Calculated properties

HSE06 predicts that NiCoO2 (space group R-3m) has a calculated E_g^dir of 4.36 eV.
r²SCAN+rVV10 predicts that Cs₂CaYbCl₆ (space group #225) has a calculated E_g^dir of 1.18 eV.